First-principles data

K2ZnSnTe4 in I-42m by HSE06 -> theoretical lowest direct bandgap 1.60 eV
Nd2MgSnO6 in P21/c, monoclinic by HSE06 -> BTE-calculated κ_latt in the direction of easiest heat flow at 300 K (DFT-HSE06) 5.11 W m-1 K-1
MgWF6 in R-3, rhombohedral by HSE06 -> theoretical lowest direct bandgap 2.18 eV
Rh2In3 in P-3m1, trigonal by G0W0 from r²SCAN -> hot-electron lifetime at 2 eV (G0W0) 8.4 fs, inelastic mean free path of electrons at 2 eV from one-shot GW 7.0 nm, inelastic mean free path of electrons at 5 eV from one-shot GW 2.69 nm, G0W0 hole lifetime at 2 eV 3.5 fs, inelastic mean free path (IMFP) of 2 eV holes from G₀W₀ 0.8 nm